r2SCAN run on orthorhombic trilithium tantalate in Pmn2₁, no. 31, -0.5% [001] uniaxial strain (remark: doubtful) finished: direction-averaged hole mass m_h (harmonic mean) = 3.460 m_e
PBEsol run on HfSn3O8 in I-42m, at 2.5 GPa finished: direction-averaged hole mass m_h (harmonic mean) = 2.005 m_e
rev-vdW-DF2 run on cubic Sc₃InN₄ in P-43m, no. 215, (111) in-plane biaxial strain of +1% (remark: doubtful) finished: direction-averaged hole mass m_h (harmonic mean) = 3.817 m_e
r2SCAN run on monoclinic SnGe₃TeSe₃ in Pm, no. 6, (001) in-plane biaxial strain of +2.4% finished: direction-averaged hole mass m_h (harmonic mean) = 0.527 m_e
PBEsol run on tetragonal TaNbV₂O₁₀ in P4, no. 75, applied [100]–[001] shear of +1.12% (remark: doubtful) finished: direction-averaged hole mass m_h (harmonic mean) = 1.655 m_e
PBEsol run on monoclinic SnGe₂Si₃N₈ in Pm, no. 6 (remark: doubtful) finished: direction-averaged hole mass m_h (harmonic mean) = 1.954 m_e
GFN1-xTB (tight binding) run on trigonal WMoSSe₃ in P3m1, no. 156, applied [1-100]–[11-20] shear of +4.5% finished: direction-averaged hole mass m_h (harmonic mean) = 0.692 m_e, E_strain = 7.784 meV atom⁻¹, τ = 2.950 GPa
revTPSS run on tetragonal Ba₂ZrTiO₆ in P4/mmm, no. 123 (remark: doubtful) finished: direction-averaged hole mass m_h (harmonic mean) = 1.229 m_e
PBE run on monoclinic Sc₄GaN₅ in C2/m, no. 12, (100) in-plane biaxial strain of +1% finished: direction-averaged hole mass m_h (harmonic mean) = 0.441 m_e, E_strain = 2.749 meV atom⁻¹, mean biaxial stress (tension positive) = 4.023 GPa
PBEsol run on arsenopyrite-type RuSbS, -0.75% [010] uniaxial strain finished: direction-averaged hole mass m_h (harmonic mean) = 0.592 m_e, E_strain = 0.972 meV atom⁻¹, tension-positive uniaxial stress = -2.212 GPa
PBE run on tetragonal lutetium orthoniobate in P-4m2, no. 115 finished: direction-averaged hole mass m_h (harmonic mean) = 1.492 m_e
PBE run on Ge2N2O in Cc (remark: doubtful) finished: direction-averaged hole mass m_h (harmonic mean) = 0.997 m_e